Simulation summary

According to RPBE//rev-vdW-DF2, C2H5 adsorbed on Al/Cu-terminated η2-CuAl(001) (axes b < c < a) (remark: the same calculation in rev-vdW-DF2 missed its lab check) has a formation energy referenced to gas-phase CH$_{4}$ and H$_{2}$ of 1.21 eV.
According to HSE06 (relaxed in HSE06), O_i in amorphous InGaZnO$_{4}$ with a low mass density of 5.53 g/cm³ (at a site where it rests at charge 0 as a peroxide ion, with O bonded to Ga at 1.94 Å, In at 2.19 Å, and O bonded to Ga at 2.02 Å, In at 2.14 Å, Fermi level at the conduction band minimum, against ½O2) (remark: a learned potential made the glass; not checked against measurements, and a related check on crystals missed; one site in one model) has an energy of formation for charge state 0 of 0.88 eV, an energy of formation for charge state -1 of 0.16 eV and an energy of formation for charge state -2 of -1.40 eV.